Simulation summary

## BN [Fmm2]
rev-vdW-DF2 results
lattice constant a: 2.514 Å
unit cell dimension b: 6.597 Å
lattice parameter c: 4.348 Å
mass per unit volume: 2.286 g/cm3
average nearest-neighbor distance: 1.450 Å
distance from nitrogen to the closest atom in its first coordination shell: 1.450 Å
measured: BN (cubic (borazon), F-43m): density 3.45 g/cm³ (single crystal)